| compound | case | theory | remark | net Bader charge on the Si atom [e] | combined Bader charge of the ligands [e] | displacement of the Si atom away from the surface [Å] | minimum bond length of the Si atom to the surface [Å] | residual coordination number of the Si atom to the surface |
|---|---|---|---|---|---|---|---|---|
| amorphous SiO$_{2}$ with a free OH coverage of 1.4 per nm² | top Si atom (originally bonded to 4 O) carrying 3 acac (the surface has 3 H on its O atoms), surface area of 1.45 nm² per cell | r2SCAN+rVV10 | another bridge of the slab opens too; crowded by its periodic images; one patch of a glass that a learned potential made; the site is in a strained three-membered ring; the surface is metastable, as it has a lower form | 3.37 | -2.44 | 2.31 | 1.67 | 1 |